Compound  System  Theory  Remark  Shortest Pd-Pd distance within the cluster [Å]  Shortest distance to a surface Ti atom [Å]  Net Bader charge on the cluster [e]  Net Hirshfeld spin moment on the cluster [μB]  Adhesion energy against the free cluster frozen in this shape (positive if bound) [eV]
supported Pd_5 cluster on bare TiN(111), Ti-terminated  energetically best arrangement flat on the substrate  PBEsol  includes a change of the slab's own moment; the slab's magnetism may be an artefact  2.82  2.51  -3.79  0.0  18.61